Simulation summary

formula & space group & system & theory & remark & 200 K lattice thermal conductivity [W/(m·K)] & 400 K lattice thermal conductivity [W/(m·K)] & 600 K lattice thermal conductivity [W/(m·K)] \\
\hline
rutile tin(IV) oxide & #136 & oxygen-site arsenic, charge +3, As relaxed off the site, like an interstitial beside a vacancy, no free-carrier scattering, 1e20 defects/cm³, averaged over directions & r²SCAN + T-matrix and Boltzmann transport & this method missed its lab check on dopants that give free carriers; the defect's scattering is probably a little low & 28.3 & 17.4 & 13.0 \\
zinc-blende InP & F-43m & interstitial Al, charge +2, 1 unpaired electron, no free-carrier scattering, 1e20 defects/cm³ & r²SCAN + T-matrix and Boltzmann transport & this method missed its lab check on dopants that give free carriers; the defect's scattering is probably a little low; leaves out scattering by the defect's spin or reorientation & 37.5 & 20.6 & 14.2 \\
w-aluminium nitride & - & aluminum-site nickel, charge -1, 2 unpaired electrons, no free-carrier scattering, 1e20 defects/cm³, averaged over directions & PBEsol (partly with r²SCAN force constants) + T-matrix and Boltzmann transport & the same calculation in r2SCAN missed its lab check on dopants that give free carriers; the defect's scattering is probably a little low; leaves out scattering by the defect's spin or reorientation; from a small supercell, whose images affect the defect strongly; sensitive to a small gap between the defect's levels & 168 & 97.1 & 70.3 \\
bixbyite In2O3 & Ia-3 & As on O's site, charge +3, As relaxed off the site, like an interstitial beside a vacancy, no free-carrier scattering, 1e20 defects/cm³ & HSE06 (partly with r²SCAN force constants) + T-matrix and Boltzmann transport & the same calculation in r2SCAN missed its lab check on dopants that give free carriers; the defect's scattering is probably a little low & 9.88 & 5.88 & 4.48 \\
wurtzite gallium mononitride & #186 & gallium-site copper, neutral, 2 unpaired electrons, 1e20 defects/cm³, averaged over directions & PBEsol (partly with r²SCAN force constants) + T-matrix and Boltzmann transport & the same calculation in r2SCAN missed its lab check; leaves out scattering by the defect's spin or reorientation; rough, as its electronic state depends on the k-points; sensitive to a small gap between the defect's levels & 90.4 & 62.5 & 48.1 \\
cubic gallium(III) antimonide & - & vacancy on Ga's site, charge -3, no free-carrier scattering, 1e20 defects/cm³ & PBEsol (partly with r²SCAN force constants) + T-matrix and Boltzmann transport & the same calculation in r2SCAN missed its lab check on dopants that give free carriers; the defect's scattering is probably a little low; from a small supercell, whose images affect the defect strongly; the host's gap nearly or wholly closes in this functional; a lower structure may have been missed; this charge state may not be the stable one & 14.1 & 8.82 & 6.45 \\
4H-carborundum & - & silicon-site ruthenium, 4H polytype, hexagonal (h) Si site, charge +1, 1 unpaired electron, no free-carrier scattering, 1e20 defects/cm³, averaged over directions & r²SCAN + T-matrix and Boltzmann transport & this method missed its lab check on dopants that give free carriers; the defect's scattering is probably a little low; leaves out scattering by the defect's spin or reorientation; rough, as its electronic state depends on the k-points; sensitive to a small gap between the defect's levels & 261 & 125 & 86.5 \\
monoclinic gallium sesquioxide & - & gallium-site manganese, octahedral Ga site, neutral, 4 unpaired electrons, 1e20 defects/cm³, averaged over directions & HSE06 (partly with r²SCAN force constants) + T-matrix and Boltzmann transport & the same calculation in r2SCAN missed its lab check; leaves out scattering by the defect's spin or reorientation & 25.4 & 11.3 & 7.38 \\
rock-salt magnesium monoxide & - & zinc interstitial, neutral, 1e20 defects/cm³ & r²SCAN + T-matrix and Boltzmann transport & this method missed its lab check & 39.0 & 23.9 & 17.1 \\
monoclinic hafnium(IV) oxide & #14 & carbon interstitial, neutral, 1e20 defects/cm³, averaged over directions & r²SCAN + T-matrix and Boltzmann transport & this method missed its lab check; the host's anharmonic force constants fit less well than usual; its structure depends on the supercell's size & 17.2 & 8.61 & 5.94 \\
B4 zinc monoxide & - & nickel interstitial, charge +2, 2 unpaired electrons, no free-carrier scattering, 1e20 defects/cm³, averaged over directions & r²SCAN + T-matrix and Boltzmann transport & this method missed its lab check on dopants that give free carriers; the defect's scattering is probably a little low; leaves out scattering by the defect's spin or reorientation & 41.9 & 22.2 & 14.9 \\
diamond-cubic germanium & - & sulfur substitutional, charge +2, no free-carrier scattering, 1e20 defects/cm³ & HSE06 (partly with r²SCAN force constants) + T-matrix and Boltzmann transport & the same calculation in r2SCAN missed its lab check on dopants that give free carriers; from a small supercell, whose images affect the defect strongly & 73.4 & 38.8 & 26.4 \\
zinc-blende AlP & F-43m & interstitial H, charge -1, no free-carrier scattering, 1e20 defects/cm³ & PBEsol (partly with r²SCAN force constants) + T-matrix and Boltzmann transport & the same calculation in r2SCAN missed its lab check on dopants that give free carriers; the defect's scattering is probably a little low; rough, as an atom is too loosely held to be harmonic & 49.0 & 30.7 & 21.9 \\
IGZO & #160 & indium-site lead, ordered model, charge +1, no free-carrier scattering, 1e20 defects/cm³, averaged over directions & PBEsol (partly with r²SCAN force constants) + T-matrix and Boltzmann transport & the same calculation in r2SCAN missed its lab check on dopants that give free carriers; the defect's scattering is probably a little low; the real, disordered material conducts heat much less well & 32.8 & 14.5 & 9.37 \\
alpha-aluminum(III) oxide & #167 & aluminum-site bismuth, charge +2, no free-carrier scattering, 1e20 defects/cm³, averaged over directions & PBEsol (partly with r²SCAN force constants) + T-matrix and Boltzmann transport & the same calculation in r2SCAN missed its lab check on dopants that give free carriers; the defect's scattering is probably a little low; may not be converged in the phonon mesh & 34.2 & 18.0 & 12.7 \\